First-principles data

At the r2SCAN level, the Ag-H pair (Ag on Cu's site and interstitial H) in Cu (Fm-3m) (108-site supercell) (remark: not checked against measurements) shows a binding energy (of the most stable configuration found, positive if they attract) of 0.015 eV.